Calculated properties

matlockite-type CaFI by DFT-PBEsol → lowest zone-center optical phonon frequency (negative if imaginary) 54.10 cm-1, average high-frequency dielectric constant 3.857, directionally averaged long-wavelength refractive index 1.964, signed birefringence (n_ε − n_ω) -0.157
KLiTa2O6 (R32) by SevenNet-l3i5 (machine-learned potential) → lowest zone-center optical phonon frequency (negative if imaginary) -151.6 cm-1
TiBrCl (P4/nmm) by SevenNet-l3i5 (machine-learned potential) → lowest zone-center optical phonon frequency (negative if imaginary) -90.28 cm-1
Sc2SeTe2 (R-3m) by DFT (LDA) → lowest zone-center optical phonon frequency (negative if imaginary) 60.18 cm-1
Ga4AlAs5 (Imm2) by SevenNet-0 (machine-learned potential) → lowest zone-center optical phonon frequency (negative if imaginary) 60.96 cm-1
TaZr2P3 (I4/mmm) by DFT-PBEsol → lowest zone-center optical phonon frequency (negative if imaginary) 65.56 cm-1
NaCl-type indium monoarsenide, biaxial ε_∥ = +1.6%, (111) plane by SevenNet-l3i5 (machine-learned potential) → lowest zone-center optical phonon frequency (negative if imaginary) 42.43 cm-1
H2SiMoO6 (R-3) by SevenNet-l3i5 (machine-learned potential) → lowest zone-center optical phonon frequency (negative if imaginary) -1623 cm-1
SiGe (I-4m2) by DFT-PBEsol → lowest zone-center optical phonon frequency (negative if imaginary) 82.74 cm-1
PbTi2SnO6 (P4/mmm) by DFT-PBEsol → lowest zone-center optical phonon frequency (negative if imaginary) -176.0 cm-1
Ga2TeS (R-3m) by MACE-MPA-0 (machine-learned potential) → lowest zone-center optical phonon frequency (negative if imaginary) -50.42 cm-1
GeSiO4 (Cmmm), +2% strain along the [100] axis, no transverse cell relaxation by DFT-PBE → lowest zone-center optical phonon frequency (negative if imaginary) 191.3 cm-1, average high-frequency dielectric constant 3.991
HfZrSe4 (I-4m2), at a pressure of 1.5 GPa by MACE-MPA-0 (machine-learned potential) → lowest zone-center optical phonon frequency (negative if imaginary) -36.54 cm-1
WGa4 (Immm) by PET-OMat-S (machine-learned potential) → lowest zone-center optical phonon frequency (negative if imaginary) 14.76 cm-1
Li2VNbO6 (Amm2) by DFT-PBE → lowest zone-center optical phonon frequency (negative if imaginary) 27.07 cm-1
Ti (titanium) (P6/mmm), biaxial ε_∥ = -1.6%, (11-20) plane by DFT (LDA) → lowest zone-center optical phonon frequency (negative if imaginary) 144.4 cm-1